Simulation summary

compound & space group & case & theory & net moment [μB/atom] \\
\hline
RuEuAs & P4/nmm, #129 & - & HSE06+D3(BJ) & 2.5 \\
Ni$_{2}$Pt$_{3}$ & P$\bar{1}$, #2 & ferromagnetic & GGA-PBEsol & 0.5 \\